DFT results

| Formula | Functional | Remark | log10 of the bimolecular rate constant in cm³/(molecule·s) at 100 °C (high-pressure limit) | log10 of the bimolecular rate constant in cm³/(molecule·s) at 200 °C (high-pressure limit) | log10 of the bimolecular rate constant in cm³/(molecule·s) at 300 °C (high-pressure limit) | log10 of the bimolecular rate constant in cm³/(molecule·s) at 400 °C (high-pressure limit) |
|---|---|---|---|---|---|---|
| gas-phase addition pathway from MoO₂I₂ + BH₃ to MoH(O)(BH₂O)I₂ | transition-state theory with Eckart tunneling on PBE0-D3(BJ)//ωB97X-D3(BJ) | not checked against measurements; in ωB97M-V at 300 °C it's limited by collisions, so only an upper bound; one step's saddle wasn't found in DFT; overstated, as the saddle lies below the reactants; may be far slower at low pressure | -9.2 | -9.2 | -9.1 | -9.1 |